r²SCAN+U gives K1 Ni2 O6 Sr2 [C2/c, monoclinic] a largest site-resolved magnetic moment of 1.95 μB, a volume magnetization μ$_{0M}$ of 0.00 T and a min(E$_{non}$-FM) − E$_{FM}$ of -5 meV per magnetic atom.
r²SCAN+U gives LiCuAsO4 [P42/m] a largest site-resolved magnetic moment of 0.70 μB, a volume magnetization μ$_{0M}$ of 0.13 T and a min(E$_{non}$-FM) − E$_{FM}$ of 1.1 meV per magnetic atom.
r²SCAN predicts that Ba4CoFeN4 [Pnma] has a largest site-resolved magnetic moment of 1.60 μB, a volume magnetization μ$_{0M}$ of 0.00 T and a min(E$_{non}$-FM) − E$_{FM}$ of -180 meV per magnetic atom.
r²SCAN predicts that C1 Cr6 Ga3 N2 [P6$_3$22, hexagonal] (remark: the magnetic order is undecided) has a largest site-resolved magnetic moment of 2.31 μB, a volume magnetization μ$_{0M}$ of 0.00 T, a modulus of the electron spin polarization P(E$_F$) of 0.00 % and a min(E$_{non}$-FM) − E$_{FM}$ of -135 meV per magnetic atom.